First-principles data

amorphous multicomponent oxide with In, Ga and Zn cations in a mole ratio of 1:3:6, O atom (bonded to 2 Ga and 1 Zn; 3.32 Å from the defect) at an O vacancy (charge +2; the missing O was bonded to 2 Ga and 2 Zn; nearest metals Zn at 2.1 Å, Ga at 2.5 Å, Zn at 2.5 Å, Ga at 3.3 Å and Ga at 3.3 Å)
functional: r2SCAN meta-GGA
remark: such values missed their lab check; a learned potential made the glass; includes a lasting rearrangement of the glass
electric quadrupole coupling constant C_Q of the O-17 nucleus: 4.63 MHz
η_Q: 0.67

gas-phase dissociation Ti(SiMe3)(OMe)3⁺ (rearranged) → Ti(SiMe3)(OMe)2⁺ (rearranged) + OCH3
functional: ωB97M-V//ωB97X-D3(BJ)
remark: not checked against measurements
energy change on dissociation at 0 K: 5.08 eV

initially bare cubic TaN(100), then modified (N replaced by 3 Cl: 1.3 per nm²), recoil ejection of Cl from the surface, kick along the outward normal to the Cl atom, which has 1 Cl-Ta bond to the surface and is outermost, 0.77 nm² cell at 0 K
functional: r²SCAN+rVV10 on r²SCAN geometries
remark: not checked against measurements; r2SCAN probably overstates the slab's magnetism
E_removal (neutral Cl to infinite separation, unrelaxed): 4.72 eV

2nd TS of Si-Ge scission in SiGe wet etching (etchant HF, water solvent, cluster model Si(OH)3-Ge(SiH3)3), 3 further explicit waters, etchant at 1 mol/L, associative path; at this point: Si-Ge breaks
functional: B3LYP-D4/C-PCM
d(Si–Ge) for the bond to the leaving group: 2.876 Å
absolute value of the imaginary frequency: 40 1/cm

Mo(PF3)5/Mo5Si3(110) (Si-terminated)
functional: rev-vdW-DF2
d_min(Mo–Si), adsorbate Mo to surface Si: 2.94 Å
longest Mo–P bond in the adsorbed species: 2.40 Å
longest F–P bond in the adsorbed species: 1.59 Å

Sn on 1L 1T-ZrS2 (one adsorbed atom)
functional: transition-state theory on r²SCAN+rVV10
remark: this method missed its lab check on barriers; may depend on the cell and k-mesh
hopping rate per path in the easiest direction at 25 °C: 49000 s⁻¹
hopping rate per path in the easiest direction at 100 °C: 1.7e+06 s⁻¹
hopping rate per path in the easiest direction at 250 °C: 9.9e+07 s⁻¹
hopping rate per path in the easiest direction at 400 °C: 9.4e+08 s⁻¹

H-covered InN(0001), reaction Al(CH3)3(g) + H* → Al(CH3)2* + CH4(g) (exchange with a surface group; the molecule's C atom bonds to the surface group's H atom, and the rest of the molecule stays on the surface) at a surface In atom, H on three top atoms in four, 1.30 nm² cell
functional: transition-state theory on RPBE//r²SCAN+rVV10
remark: not checked against measurements; a carrier lies partly on the slab's underside; the barrier may be largely the molecule's release from another site
lg(r/s⁻¹) per free surface site, gas → TS, 1 Torr, 400 °C: -7.6
lg(r/s⁻¹) per free surface site, gas → TS, 1 Torr, 550 °C: -6.2
lg(r/s⁻¹) per free surface site, gas → TS, 1 Torr, 700 °C: -5.3

otherwise clean germanium (001)-(2×1) surface, reaction NH2* → NH* + H* (decomposition of an adsorbed fragment; the group's H moves to a surface Ge atom that is two bonds from its site, and its N atom bonds to a surface Ge atom that is bonded to its site) at neighbouring atoms of two dimers in one row (Ge-NH2 and Ge-H), 2.56 nm² simulation cell
functional: transition-state theory on r²SCAN+rVV10
remark: this method missed its lab check on barriers; a spin crossing wasn't calculated; a state with two lone dangling bonds may have a lower, spin-polarized form; may be too high, as neighbouring dimers tilt alike at a saddle
decadic logarithm of the kinetic constant for passing over the barrier, k in s⁻¹, at 300 °C: -3.7
decadic logarithm of the kinetic constant for passing over the barrier, k in s⁻¹, at 400 °C: -1.3
decadic logarithm of the kinetic constant for passing over the barrier, k in s⁻¹, at 500 °C: 0.4

F-43m SiGe host with vanadium incorporated at 1.56% of the germanium lattice positions (3.7×10²⁰ cm⁻³), periodically doped ordered alloy, neutral impurities, r2SCAN cell parameters from before doping, excluding SOC
functional: r2SCAN meta-GGA
remark: not checked against measurements
Fermi level position below the valence band maximum: 0.145 eV
depth of E_F below the CB edge: 0.981 eV

amorphous GeO2, reaction Ge-O + NH3 → Ge-NH2 + H-O of one molecule with one Ge-O bond, at one 1.76 Å bond picked as typical, with the attacked Ge bonded to O at 1.76, O at 1.76, O at 1.76 and O at 1.77 Å, and the leaving O to 2 Ge at an angle of 126° to the bond
functional: transition-state theory on r²SCAN+rVV10
remark: not checked against measurements; a learned potential made the glass; other bonds change too; may be several orders of magnitude too high; the highest of 2 saddles; includes the molecule's move from another atom, where it may react more easily; a higher saddle may lie on the way; no tunnelling or back reaction
decadic logarithm of the rate coefficient in s⁻¹ for a molecule in the site neighbouring the bond at 25 °C: -17.9

gaseous Zr2(C6H15NSi)2(NMe2)4 in the saturated vapor over solid Zr2(C6H15NSi)2(NMe2)4 (C6H15NSi has SMILES CC[Si]([N-2])(CC)CC), molecular crystal, space group P21/c, 2 formula units per primitive cell, hypothetical packing copied from the Ti analogue
functional: PBE0-D4//rev-vdW-DF2
remark: the same calculation in rev-vdW-DF2 missed its lab check on differences between like compounds; melting and decomposition are ignored; this method overstates metal-organics' vapor pressures, on average over tenfold
mole fraction x at the 1 Torr vapor-pressure temperature: 1

additional Ar atom in a-TiN, in one cell, at the most stable site, with nearby atoms Ti 2.44, Ti 2.61, Ti 2.64, N 2.69 Å away
functional: r2SCAN meta-GGA
remark: a most stable site has a host atom moved to another place, and a lower one may have been missed; a learned potential made the glass
vibrational frequency ν_min of Ar (lowest of 3 modes, fixed host): 140 1/cm
frozen-host Ar vibrational frequency ν_2 (second of three in ascending order): 215 1/cm
vibration frequency of the stiffest of the three argon modes in a static host: 291 1/cm

amorphous ternary oxide containing indium and gallium in a mole ratio of 3 to 1, O atom (neighbours Ga at 1.82 Å (which has 3 O), In at 2.19 Å (6 O), In at 2.24 Å (6 O), In at 2.56 Å (6 O); 2.87 Å from the defect) at an O vacancy (charge +1; the missing O was bonded to 2 In and 1 Ga; nearest metals Ga at 1.7 Å, In at 2.3 Å, In at 2.4 Å, In at 3.1 Å and Ga at 3.5 Å)
functional: LAK on r²SCAN geometries
remark: a learned potential made the glass; this form is never the stable one in HSE06
integrated s spin density within the atom's PAW sphere: 0.004 electrons
α minus β p-electron population in the atom's PAW sphere: 0.070 electrons

CoSi2 (space group Fm-3m), fluorite, sheared on the (111) plane in the [11-2] direction, all other stresses relaxed to zero
functional: r2SCAN meta-GGA
remark: past the first instability in r2SCAN
separation of the neighboring silicon atoms pulled apart most when sheared to 21% strain: 2.995 Å
separation of the neighboring silicon atoms pulled apart most when sheared to 24.5% strain: 3.112 Å
separation of the neighboring silicon atoms pulled apart most when sheared to 28% strain: 3.230 Å
separation of the neighboring silicon atoms pulled apart most when sheared to 31.5% strain: 3.349 Å
separation of the neighboring silicon atoms pulled apart most when sheared to 33.2% strain: 3.407 Å
separation of the neighboring silicon atoms pulled apart most when sheared to 35% strain: 3.467 Å

am-Ga2O3, O atom (bonded to 3 Ga; 2.91 Å from the defect) (the higher in coupling of 2 such) at interstitial H (charge -1; as H on metal; nearest metals Ga at 1.5 Å, Ga at 2.5 Å, Ga at 2.8 Å, Ga at 3.2 Å and Ga at 3.4 Å)
functional: HSE06 on r²SCAN geometries
remark: such values missed their lab check; a learned potential made the glass; usually not the lowest form at this charge
electric quadrupole coupling constant C_Q of the O-17 nucleus: 5.71 MHz

rutile cell of 16 TiO2 formula units in which 1 Ga and 1 P occupy Ti sites, minimum-energy configuration among those tried, relaxed to σ = 0, SG P1, ideal rutile axes a ≤ b, one domain, 0 K, constant strain
functional: DFT-LDA
remark: the same calculation in r2SCAN+rVV10 missed its lab check; the rutile cell can't hold a distortion that may lower it; the cell is polar, so this may be a frozen ferroelectric's response; undoped rutile TiO2 comes out much too soft
dielectric constant along c between fields of ±1 MV/cm: 135
electric polarisation induced by a 1 MV/cm field in the less polarisable sense of the c axis: 11.72 μC/cm2
stored energy per unit volume at 1 MV/cm applied along c in the stiffer sense: 5.42 J/cm³
dielectric polarization induced by a c-axis bias of 1 MV/cm of the softer polarity: 12.02 μC/cm2
electrostatic energy density stored under a field of 1 MV/cm applied in the softer sense of the c axis: 5.66 J/cm³

Sb diffusion along the (11-21)[1-100] symmetric tilt grain boundary in hcp Ru
functional: r2SCAN meta-GGA
remark: this method missed its lab check
energy penalty for substitutional occupancy by Sb relative to its most stable state there: 0.00 eV
relative energy of the substitutional Sb–vacancy pair on Ru sites, referenced to the most stable Sb state there: 1.21 eV

amorphous multicomponent oxide with In, Ga and Zn cations in a mole ratio of 3:2:1, O atom (bonded to 3 In; to 2 In and 1 Ga without the defect; 2.26 Å from the defect) at interstitial H (charge -1; as H on metal; nearest metals Ga at 1.5 Å, In at 2.3 Å, Ga at 3.4 Å, Ga at 3.7 Å and Zn at 3.8 Å)
functional: LAK on r²SCAN geometries
remark: such values missed their lab check; a learned potential made the glass; usually not the lowest form at this charge; includes a lasting rearrangement of the glass
electric quadrupole coupling constant C_Q of the O-17 nucleus: 5.34 MHz

alpha-Al2O3 (space group R-3c), Ru_i defect, charge -1, spin 1/2, about C1 symmetry, nucleus: O with 3 Al at 1.86 to 2.01 Å and 1 Ru at 2.01 Å, 2.01 Å from the atom with the most spin
functional: PBEsol on HSE06 geometries
remark: this charge is never the stable one
isotropic ¹⁷O HFCC: -3.52 MHz
anisotropic part b of the ¹⁷O hyperfine interaction (A∥ = a_iso + 2b): -5.97 MHz
spin-up minus spin-down electron count in the atom's Voronoi cell: 0.036 electrons

amorphous In-Ga oxide (In:Ga = 1:5), Ga atom (bonded to 4 O; to 5 O without the defect; 3.97 Å from the defect) at an O vacancy (charge +2; the missing O was bonded to 3 Ga; nearest metals Ga at 2.1 Å, Ga at 2.4 Å, Ga at 3.0 Å, Ga at 3.1 Å and Ga at 3.6 Å)
functional: HSE06 on r²SCAN geometries
remark: such values missed their lab check; a learned potential made the glass; includes a lasting rearrangement of the glass
gallium-71 quadrupolar coupling C_Q: 27.5 MHz

bare hexagonal La2O3(0001), ordered monolayer of the alcohol C10H5F17O (R-OH → RO* + H*, R = 1H,1H,2H,2H-perfluorodecyl, H* on a surface anion), 2.99 molecules per nm², 2 per cell
functional: BEEF-vdW on rev-vdW-DF2 geometries
remark: this kind of calculation missed its lab check; such changes were mostly too negative; includes a rearrangement of the surface
coating-induced vacuum level shift without band bending: -0.38 eV

Co(CH2CHCH2)(CO)3* → Co(CH2CHCH2)(CO)2* + CO* on the Co/Si-terminated CoSi(100) surface with 20.5 preadsorbed Co atoms/nm², periodic surface cell of 1.56 square nanometres
functional: harmonic transition-state theory on optB88-vdW//rev-vdW-DF2
remark: the same calculation in rev-vdW-DF2 missed its lab check on clean surfaces' barriers; an adsorbed state may be short-lived; it may split as it lands; the barrier may be far too high, as the top wasn't joined to the reactant; no saddle, as the path falls straight to the products; may be too fast, as any rise to the separated fragments isn't counted
base-10 logarithm of the forward reaction rate constant in s⁻¹ at 200 °C: 9.9
base-10 logarithm of the forward reaction rate constant in s⁻¹ at 300 °C: 10.5
base-10 logarithm of the forward reaction rate constant in s⁻¹ at 400 °C: 11.0

Ca-substituted Zn0.67Mg0.33O in the zinc blende structure, with a Ca cation site fraction of 8.33%, σ = 0, single SQS configuration, Zn28Mg16Ca4O48
functional: DFT-LDA
remark: not checked against measurements
energy relative to the wurtzite phase: 27.0 meV per formula unit

w-AlN with 12.5% of the cation sites occupied by Mg and 12.5% by Hf (dopants filling adjacent c-planes in sequence), σ = 0, Al36Mg6Hf6N48 cell, uniform +P → layered hexagonal → −P switching
functional: r²SCAN+rVV10
mean anion shift relative to the cation sublattice: 1.231 Å
path-averaged dynamical charge of the anion: -2.90 e

clean (110) surface of In0.5Ga0.5As, surface As atom (bonded to Ga and In, and to N of the adsorbate; 1.2 Å above the adsorbate-free surface's top heavy atom) beside reacted NF3 (split into F2N (on As) and F (on Ga and In)), surface concentration Γ = 0.69 nm⁻²
functional: PBEsol ΔSCF on r²SCAN+rVV10 geometries
remark: its lab check passed, but had no case like this; the alloy is an ordered stand-in; other products may be lower
ΔE_B(As 3d5/2) relative to the substrate line: 0.49 eV

ordered ZnSe0.25S0.75 (space group P-43m), Au_Zn defect, alloy with an ordered atomic arrangement
functional: DD-RSH-CAM
remark: this method missed its lab check
max. stable charge state q: 1 e
lowest stable charge state: -1 e

TiN (space group Fm-3m), periodically ordered alloy containing 1 Ir_Ti per 8 Ti lattice sites, neutral Ti7IrN8 cell of symmetry Fm-3m, in tension along [100], other stresses relaxed
functional: r2SCAN meta-GGA
shortest Ir–N bond length at peak stress among bonds present in the unstrained crystal: 2.08 Å
longest Ir-N distance at maximum stress among pairs that are neighbours in the undeformed lattice: 3.00 Å
shortest Ti–N bond length at peak stress among bonds present in the unstrained crystal: 2.02 Å
longest Ti-N distance at maximum stress among pairs that are neighbours in the undeformed lattice: 2.60 Å

rock-salt BaO with 1 Mg for Ba in 16 formula units, stress-free, space group R3m, pseudocubic axes a ≤ b ≤ c, single domain at 0 K and fixed strain
functional: r²SCAN+rVV10 with PBEsol's Born charges and ε∞
remark: this method missed its lab check; the cell is polar, so this may be a frozen ferroelectric's response
average static permittivity ⟨ε_s⟩: 34.9
a-axis static dielectric constant: 34.9
static dielectric constant along b: 34.9
static relative permittivity along the c axis: 34.9

amorphous In-Ga-Zn oxide (In:Ga:Zn = 1:1:2), In atom (bonded to 6 O; to 5 O without the defect; 3.43 Å from the defect) at an O vacancy (charge +2; the missing O was bonded to 4 In; nearest metals In at 2.3 Å, In at 2.4 Å, In at 2.4 Å, Zn at 2.8 Å and In at 3.3 Å)
functional: r2SCAN meta-GGA
remark: not checked against measurements; a learned potential made the glass; includes a lasting rearrangement of the glass; without the cell's charged background, about 0.2 eV higher per unit of positive charge; with the core hole its sign may differ
initial-state In 1s core-level binding energy shift relative to the In average in the defect-free film: 0.48 eV
initial-state indium 1s core-electron binding energy minus that of the same atom without the defect: -0.01 eV

polar o-ZrO2 with 12.5% of the cations replaced by Al and 3.12% of the O sites left vacant as compensation, polar-phase (111) in-plane lattice, ε_∥ = +2%, this phase in its lowest-energy epitaxial orientation, single quasirandom Zr28Al4O62 supercell
functional: r²SCAN+rVV10
remark: the best-oriented polar phase is strongly distorted
average QTAIM atomic charge of Al: 2.59 e
average QTAIM atomic charge of Zr: 2.68 e
average QTAIM atomic charge of O: -1.38 e

amorphous ternary oxide containing indium and zinc in a mole ratio of 1 to 1, O atom (bonded to 2 In and 2 Zn; 2.82 Å from the defect) at interstitial H (charge -1; as H on metal; nearest metals Zn at 1.7 Å, Zn at 1.7 Å, Zn at 2.1 Å, In at 3.4 Å and Zn at 3.5 Å)
functional: LAK on r²SCAN geometries
remark: such values missed their lab check; a learned potential made the glass; usually not the lowest form at this charge; includes a lasting rearrangement of the glass; the sign means little, as η is near 1
electric quadrupole coupling constant C_Q of the O-17 nucleus: -1.55 MHz

six-coordinate site of α-AlF3(01-12), reaction Al(CH3)* + F* + Al(CH3)3(g) → Al(CH3)2* + AlF(CH3)2(g) at a top Al atom (originally bonded to 6 F), in-plane supercell area: 1.92 nm2
functional: r²SCAN+rVV10
remark: not checked against measurements
reaction energy of the ligand's uptake: 1.02 eV